Simulation summary

hexagonal ordered W$_{0.25}$Mo$_{0.75}$N (space group P-6m2) by PBE => electronic DOS in a window of about ±0.2 eV centered on the Fermi energy 0.351 states/eV per atom
orthorhombic NbVP$_{2}$ (space group Imm2), (001) biaxial strain, ε$_{∥}$ = -4.5%, ε$_{⊥}$ = 0 by LDA => electronic DOS in a window of about ±0.2 eV centered on the Fermi energy 0.275 states/eV per atom, mean Fermi velocity ⟨v$_{F}$⟩ 2.833 10⁵ m/s
hexagonal LaNi$_{4}$Cu (space group P-6m2) by optB88-vdW => electronic DOS in a window of about ±0.2 eV centered on the Fermi energy 0.926 states/eV per atom, spin polarization around the Fermi energy -29.63 %, largest atomic spin magnetic moment 0.157 μ_B
orthorhombic InBPSb (space group Pmm2) by SCAN => electronic DOS in a window of about ±0.2 eV centered on the Fermi energy 0.432 states/eV per atom, mean Fermi velocity ⟨v$_{F}$⟩ 7.124 10⁵ m/s
trigonal InGa$_{2}$Bi$_{3}$ (space group P3m1), (0001) biaxial strain, ε$_{∥}$ = +1.6%, ε$_{⊥}$ = 0 by r2SCAN => electronic DOS in a window of about ±0.2 eV centered on the Fermi energy 0.084 states/eV per atom
monoclinic Ta$_{2}$Nb$_{4}$C$_{3}$ (space group C2/m), C2/m atomic arrangement with 39% mixed pairs by PBEsol => electronic DOS in a window of about ±0.2 eV centered on the Fermi energy 0.338 states/eV per atom, configurational energy relative to the ordered C2/m structure containing 50% unlike pairs 0.105 meV atom⁻¹
TaWSe$_{4}$, 2D form by PBEsol => electronic DOS in a window of about ±0.2 eV centered on the Fermi energy 0.553 states/eV per atom
trigonal ZrWC (space group P3m1) by PBE => electronic DOS in a window of about ±0.2 eV centered on the Fermi energy 0.516 states/eV per atom, mean Fermi velocity ⟨v$_{F}$⟩ 2.052 10⁵ m/s, modulus of rigidity (Hill average) 81.62 GPa, VRH-averaged elastic modulus E 217.8 GPa, second-order elastic constant C$_{11}$ 379.4 GPa, second-order elastic constant C$_{12}$ 145.2 GPa